DFT results

* LiS8 (space group P-1): DFT (LDA) atomic volume 19.1 Å³ per atom
* Sr4PN3 (space group Cm): DFT-HSE06 atomic volume 25.4 Å³ per atom